When free holes in orthorhombic Ba3 Ge2 Sr1 [Ibam] is calculated with r2SCAN+SOC (remark: The undoped crystal's own electrons and holes change the coefficient by 10 μV/K or more up to 10¹⁹ per cm³ at 300 K, up to 10¹⁹ at 600 K and up to 10²⁰ at 900 K, and the second set's often at heavier doping and lower temperature too. Those values, of which some even have their sign reversed, hang on the gap, and on giving electrons and holes the same relaxation time. r2SCAN usually makes a gap too narrow. HSE06 gives these bands a gap of 0.24 eV), the S (300 K, doping 1e+18 cm⁻³) is 54 μV/K, the S (300 K, doping 1e+19 cm⁻³) is 227 μV/K, the S (300 K, doping 1e+20 cm⁻³) is 109 μV/K and the S (300 K, doping 1e+21 cm⁻³) is 25 μV/K.
We ran r2SCAN+SOC on holes in Hf2ZrNi4Bi2Sb2 [I-42m] (remark: The undoped crystal's own electrons and holes change the coefficient by 10 μV/K or more up to 10¹⁸ per cm³ at 600 K and up to 10¹⁹ at 900 K, and the second set's often at heavier doping and lower temperature too. Those values, of which some even have their sign reversed, hang on the gap, and on giving electrons and holes the same relaxation time. HSE06 gives these bands a gap of 0.61 eV) and found that its S (300 K, doping 1e+18 cm⁻³) is 534 μV/K, its S (300 K, doping 1e+19 cm⁻³) is 336 μV/K, its S (300 K, doping 1e+20 cm⁻³) is 142 μV/K and its S (300 K, doping 1e+21 cm⁻³) is 50 μV/K.
We ran HSE06+SOC on conduction electrons in monoclinic Ag2 As3 [C2/m] and found that its S (300 K, doping 1e+18 cm⁻³) is -457 μV/K, its S (300 K, doping 1e+19 cm⁻³) is -263 μV/K, its S (300 K, doping 1e+20 cm⁻³) is -102 μV/K and its S (300 K, doping 1e+21 cm⁻³) is -23 μV/K.
When holes in alpha-quartz SiO2 [P3221] is calculated with r2SCAN+SOC, the S (300 K, doping 1e+18 cm⁻³) is 811 μV/K, the S (300 K, doping 1e+19 cm⁻³) is 612 μV/K, the S (300 K, doping 1e+20 cm⁻³) is 414 μV/K and the S (300 K, doping 1e+21 cm⁻³) is 220 μV/K.
We ran HSE06+SOC on free holes in thenardite-type cadmium orthosilicate and found that its S (300 K, doping 1e+18 cm⁻³) is 672 μV/K, its S (300 K, doping 1e+19 cm⁻³) is 474 μV/K, its S (300 K, doping 1e+20 cm⁻³) is 286 μV/K and its S (300 K, doping 1e+21 cm⁻³) is 154 μV/K.
We ran r2SCAN+SOC on free holes in monoclinic MoP4 (molybdenum tetraphosphide) [C2/c] (remark: The undoped crystal's own electrons and holes change the coefficient by 10 μV/K or more up to 10²⁰ per cm³ at 300 K, up to 10²⁰ at 600 K and up to 10²⁰ at 900 K, and the second set's often at heavier doping and lower temperature too. Those values, of which some even have their sign reversed, hang on the overlap, and on giving electrons and holes the same relaxation time. r2SCAN can close a real gap. HSE06 gives these bands a gap of 0.03 eV) and found that its S (300 K, doping 1e+18 cm⁻³) is -14 μV/K, its S (300 K, doping 1e+19 cm⁻³) is -13 μV/K, its S (300 K, doping 1e+20 cm⁻³) is 0 μV/K and its S (300 K, doping 1e+21 cm⁻³) is 22 μV/K.
When free holes in orthorhombic lithium orthothiostannate is calculated with HSE06+SOC, the S (300 K, doping 1e+18 cm⁻³) is 522 μV/K, the S (300 K, doping 1e+19 cm⁻³) is 327 μV/K, the S (300 K, doping 1e+20 cm⁻³) is 159 μV/K and the S (300 K, doping 1e+21 cm⁻³) is 68 μV/K.
We ran HSE06+SOC on holes in HgZnTe2 [P-4m2] and found that its S (300 K, doping 1e+18 cm⁻³) is 339 μV/K, its S (300 K, doping 1e+19 cm⁻³) is 187 μV/K, its S (300 K, doping 1e+20 cm⁻³) is 94 μV/K and its S (300 K, doping 1e+21 cm⁻³) is 25 μV/K.
We ran r2SCAN+SOC on electrons in Cd3ZnO4 [Cmmm] (remark: The undoped crystal's own electrons and holes change the coefficient by 10 μV/K or more up to 10¹⁸ per cm³ at 300 K, up to 10¹⁹ at 600 K and up to 10¹⁹ at 900 K, and the second set's often at heavier doping and lower temperature too. Those values hang on the gap, and on giving electrons and holes the same relaxation time. r2SCAN usually makes a gap too narrow. HSE06 gives these bands a gap of 0.92 eV) and found that its S (300 K, doping 1e+18 cm⁻³) is -140 μV/K, its S (300 K, doping 1e+19 cm⁻³) is -103 μV/K and its S (300 K, doping 1e+20 cm⁻³) is -27 μV/K.
When free holes in orthorhombic O10 Sn3 Ti2 [Cmm2] is calculated with r2SCAN+SOC, the S (300 K, doping 1e+18 cm⁻³) is 567 μV/K, the S (300 K, doping 1e+19 cm⁻³) is 369 μV/K, the S (300 K, doping 1e+20 cm⁻³) is 178 μV/K and the S (300 K, doping 1e+21 cm⁻³) is 50 μV/K.
We ran r2SCAN+SOC on holes in Ba3In4O9 [R32] and found that its S (300 K, doping 1e+18 cm⁻³) is 765 μV/K, its S (300 K, doping 1e+19 cm⁻³) is 566 μV/K, its S (300 K, doping 1e+20 cm⁻³) is 368 μV/K and its S (300 K, doping 1e+21 cm⁻³) is 169 μV/K.
When conduction electrons in rhombohedral In1 S6 Sc3 [R3] is calculated with HSE06+SOC, the S (300 K, doping 1e+18 cm⁻³) is -606 μV/K, the S (300 K, doping 1e+19 cm⁻³) is -408 μV/K, the S (300 K, doping 1e+20 cm⁻³) is -218 μV/K and the S (300 K, doping 1e+21 cm⁻³) is -70 μV/K.